DFT results

ZnBe₃O₄ (I4̄2m)
functional: r2SCAN meta-GGA
mean on site force constant (Zn): 256 N/m
mean on site force constant (Be): 232 N/m
mean on site force constant (O): 291 N/m

Zn₂OSe (I4̄2d)
functional: r2SCAN meta-GGA
mean on site force constant (Zn): 124 N/m
mean on site force constant (O): 168 N/m
mean on site force constant (Se): 154 N/m

HgZnTe₂ (Pmn2₁)
functional: r2SCAN+rVV10
mean on site force constant (Hg): 68 N/m
mean on site force constant (Zn): 79 N/m
mean on site force constant (Te): 112 N/m

Mg3IrO6 (R-3)
functional: r2SCAN meta-GGA
mean on site force constant (Mg): 143 N/m
mean on site force constant (Ir): 791 N/m
mean on site force constant (O): 223 N/m

AuAlSe₂ (Ibam)
functional: r2SCAN+rVV10
mean on site force constant (Au): 101 N/m
mean on site force constant (Al): 168 N/m
mean on site force constant (Se): 151 N/m

MnFeGaO₄ (Imma)
functional: r2SCAN+U
mean on site force constant (Mn): 178 N/m
mean on site force constant (Fe): 243 N/m
mean on site force constant (Ga): 256 N/m
mean on site force constant (O): 201 N/m

cubic NiP₂
functional: r2SCAN meta-GGA
mean on site force constant (Ni): 262 N/m
mean on site force constant (P): 222 N/m

Rh2O3(III)-type In₂O₃
functional: r2SCAN meta-GGA
mean on site force constant (In): 255 N/m
mean on site force constant (O): 185 N/m

CdPtF₆ (R3̄)
functional: r2SCAN meta-GGA
mean on site force constant (Cd): 154 N/m
mean on site force constant (Pt): 850 N/m
mean on site force constant (F): 157 N/m

Ba₂AgSb (Fm3̄m)
functional: r2SCAN+rVV10
mean on site force constant (Ba): 46 N/m
mean on site force constant (Ag): 17 N/m
mean on site force constant (Sb): 57 N/m

TiTaO₄ (I4₁md)
functional: r2SCAN+U
mean on site force constant (Ti): 248 N/m
mean on site force constant (Ta): 435 N/m
mean on site force constant (O): 218 N/m

NbSbF10 (P-1)
functional: r2SCAN+rVV10
mean on site force constant (Nb): 757 N/m
mean on site force constant (Sb): 810 N/m
mean on site force constant (F): 178 N/m